Computed values

| Formula | Symmetry | Functional | Remark | Formation energy per atom [eV per atom] |
|---|---|---|---|---|
| tetragonal GaLaMgPd<sub>2</sub> | I-4m2 | DFT (PBEsol) | - | -0.7 |
| monoclinic AsBiP<sub>2</sub>Sn<sub>2</sub>Zn<sub>2</sub> | C2 | PET-MAD-S 1.6 (machine-learned potential) | - | -0.2 |
| cubic CoCs<sub>2</sub>H<sub>6</sub>K | Fm-3m | RPA@r2SCAN | - | -0.2 |
| antifluorite Ca<sub>2</sub>Sn | - | SCAN | doubtful: it includes the strain energy of another functional's geometry | -0.7 |
| Y2PdNiAl4 | Amm2 | DFT (PBEsol) | - | -0.7 |
| orthorhombic Ti<sub>3</sub>Zr | Pmm2 | PET-OMAD-S (machine-learned potential) | - | 0.0 |
| trigonal CdSSeZn | P3m1 | MS-B86bl | - | -0.6 |
| TaPt | Pmma | DFT (r2SCAN) | - | -0.7 |
| orthorhombic BeHgS<sub>2</sub> | Pmc2<sub>1</sub> | DFT (PBEsol) | - | -0.6 |
| tetragonal BeCdTe<sub>4</sub>Zn<sub>2</sub> | P-42m | TM | - | -0.3 |
| hexagonal CCsFO<sub>3</sub>Sn | P-6m2 | DFT (LDA) | doubtful: it includes the strain energy of another functional's geometry | -2.0 |
| rhombohedral Ge<sub>4</sub>Ni<sub>2</sub>Ru | R-3m | vdW-DF2 | doubtful: it includes the strain energy of another functional's geometry | 0.2 |
| orthorhombic Cu<sub>2</sub>KNbS<sub>4</sub> | Ama2 | DFT (LDA) | doubtful: it includes the strain energy of another functional's geometry | -0.9 |
| monoclinic O<sub>8</sub>P<sub>2</sub>SrZr | C2/m | r2SCAN+D3(BJ) | - | -3.1 |
| hexagonal C<sub>2</sub>InSTi<sub>4</sub> | P-6m2 | r2SCAN+rVV10 | - | -1.2 |
| trigonal Na<sub>6</sub>OS<sub>2</sub> | P-3m1 | DFT (PBEsol) | - | -1.1 |
| Ag2AuGaF6 | C2/m | DFT (r2SCAN) | - | -1.8 |
| orthorhombic NbPt<sub>2</sub>Ta<sub>7</sub> | Amm2 | hybrid DFT (HSE06) | - | -0.3 |
| triclinic In<sub>2</sub>S<sub>5</sub>Sn | P1 | PBEsol+D3(BJ) | - | -0.5 |
| ZrPbO4 | I41md | MS1 | - | -2.2 |
| TiTaMo2 | F-43m | PET-OMat-S (machine-learned potential) | - | -0.1 |
| trigonal AlCMo<sub>3</sub>N | P-3m1 | WC | doubtful: it includes the strain energy of another functional's geometry | -0.2 |
| orthorhombic AlAs<sub>4</sub>In<sub>4</sub>P | Imm2 | DFT (LDA) | - | -0.3 |
| W6GeSi2 | P-62m | TM | - | 0.0 |